Simulation summary

DFT-PBEsol predicts that SbTe4 (P4/mcc) (+1.6% (001) biaxial strain) (remark: doubtful) has a DOS within ~0.2 eV of EF of 0.446 states/eV per atom and a strain energy per atom of 6.519 meV/atom.
DFT-r2SCAN predicts that BiTaSe4 (P-6m2) (+1.5% (0001) biaxial strain) has a DOS within ~0.2 eV of EF of 0.736 states/eV per atom.
GFN1-xTB (tight binding) gives a two-dimensional crystal of germanium (Ge) a DOS within ~0.2 eV of EF of 0.080 states/eV per atom and a mean in-plane stiffness (2D Young's modulus) of 48.68 N/m.
optB88-vdW gives ordered PtSi0.25Ge0.75 (Pm) (+3% (001) biaxial strain) a DOS within ~0.2 eV of EF of 0.284 states/eV per atom, a strain energy per atom of 16.53 meV/atom and a mean in-plane stress (negative in compression) of 4.921 GPa.